[HSE] trigonal Ba2SH2 [No. 164], point defect Sb_S, 1 of 6 replaced (remark: doubtful: two programs disagree under PBEsol): computed widest gap near the Fermi level = 0.877 eV
[DD-r2SCANH] orthorhombic BaSiO3, point defect Cr_Si, 1 of 8 replaced: computed widest gap near the Fermi level = 6.314 eV, computed gap between filled and empty levels = 6.314 eV, net spin moment of the cell = 2 μB, largest spin moment on one atom = 1.671 μB
[HSE] tetragonal Cu2ZnGeTe4 [No. 121], point defect Co_Cu, 1 of 8 replaced (remark: doubtful: the moment doesn't fit the electron count, so bands are partly filled on this k-mesh): computed widest gap near the Fermi level = 0.248 eV, computed gap between filled and empty levels = 0.000 eV, net spin moment of the cell = 2.75 μB, largest spin moment on one atom = 2.430 μB
[HSE] orthorhombic ordered Mg0.5Cd0.25Hg0.25Te [No. 38]: computed widest gap near the Fermi level = 1.608 eV, computed gap between filled and empty levels = 1.608 eV